Calculated properties

According to one-shot HSE06 on r²SCAN+rVV10 orbitals and geometries, a freestanding (101)-oriented HfO<sub>2</sub> thin film 8 cation layers thick, cut from the ferroelectric orthorhombic Pca2_1 phase (c is the polar axis, O adatoms bound as peroxide, 3 per 36 Å² on each surface) (remark: this method missed its lab check; it may have no barrier to the lower form; only metastable; the k-mesh can miss a band edge) has a bulk-referenced ionization potential of the positively polarized surface of 7.30 eV and a bulk-referenced IP on the negative side of the polarization of 10.18 eV.

According to r²SCAN+rVV10, a free-standing Hf<sub>0.5</sub>Zr<sub>0.5</sub>O<sub>2</sub> slab (parent phase: antipolar orthorhombic Pbca, orientation: (210), cation layers: 7) (indexed with a = 10.0 Å, b = 5.2 Å, c = 5.1 Å, alternating Hf/Zr layers, no adsorbates) (remark: the same calculation in HSE06 missed its lab check; the k-mesh can miss a band edge) has a bulk-based ionization potential (IP) of the surface with higher E<sub>vac</sub> of 6.51 eV and an ionisation energy from the bulk band edge (face with the lower vacuum level) of 6.27 eV.

At the r²SCAN+rVV10 level, a freestanding (100)-oriented ZrO<sub>2</sub> thin film 6 cation layers thick, cut from the ferroelectric orthorhombic Pca2_1 phase (c-axis polarization, 4 H<sub>2</sub>O added to each side of the slab, in-plane cell area 26 Å²) (remark: the same calculation in HSE06 missed its lab check; some molecules are loosely bound and turn easily; sensitive to the arrangement of H; the k-mesh can miss a band edge) shows a bulk-based ionization potential (IP) of the surface with higher E<sub>vac</sub> of 7.27 eV and an ionisation energy from the bulk band edge (face with the lower vacuum level) of 5.71 eV.

At the r²SCAN+rVV10 level, a free-standing rutile (P42/mnm) TiO<sub>2</sub>(100) slab with 6 cation layers (2×2 cell, with 1 × (O replaced by 2 F) on each face per 54 Å² cell) (remark: not checked against measurements; the k-mesh can miss a band edge) shows an E<sub>vac</sub> − E<sub>VBM</sub> at the surface with the higher E<sub>vac</sub> of 8.15 eV, an ionization energy of the surface with the lower vacuum level of 8.12 eV, an EA (higher-vacuum-level surface) of 5.54 eV, an electron affinity (E<sub>vac</sub> − E<sub>C</sub>), lower-E<sub>vac</sub> surface of 5.51 eV and a computed energy gap (counting any surface states) of 2.61 eV.